Randomly distributed Al_Cu substitutional defects in Cu (Fm-3m) (N_defects/N_sites = 12.0/100, static ions, directional average) was studied in PBEsol + Kubo-Greenwood (remark: not checked against measurements), where its electrical resistivity in the T → 0 limit equals 8.8 uOhm cm and its ratio of residual resistivity ρ0 to defect content equals 0.73 μΩ cm per % of sites.